First-principles data

Compound, Symmetry, System, Theory, Remark, Result
MnIr2Al, Fm-3m, on the lattice of MnCo2Al, r2SCAN meta-GGA, -, density of states within about 0.2 eV of the Fermi level 0.462 states/eV per atom; mean Fermi velocity 3.138 10⁵ m/s; spin polarisation near the Fermi level 98.86 %; largest spin moment on one atom 3.370 μB
Cs2AgSb, #63, -, DFT (PBEsol), doubtful, mean electronic relative permittivity 7.187; long-wavelength refractive index (mean over directions) 2.681
MgZn5O6, #164, under an applied pressure of 12 GPa, vdW-DF-cx, -, calculated smallest direct gap 1.696 eV
InAlN2, R3m, -0.8% biaxial strain in the (10-10) plane, PET-OMat-S (machine-learned potential), -, mean lattice thermal conductivity at 300 K 78.94 W/(m K); lattice thermal conductivity across the c axis at 300 K 85.40 W/(m K); lattice thermal conductivity along the c axis at 300 K 66.03 W/(m K); mean lattice thermal conductivity at 300 K with a single isotope of each element 79.92 W/(m K)
IrPtCu6, #123, -, r2SCAN meta-GGA, -, phonon-limited resistivity at 300 K 8.2 μΩ cm
LaZnAl, #44, +2% (001) biaxial strain, DFT (PBEsol), without LO-TO splitting, highest zone-center phonon frequency 267 cm-1
CsZn4BiAs2, P4/mmm, -, HSE06 hybrid DFT, without LO-TO splitting, highest zone-center phonon frequency 217 cm-1
BeZn5S3Te3, #156, -, r2SCAN meta-GGA, -, calculated smallest direct gap 0.775 eV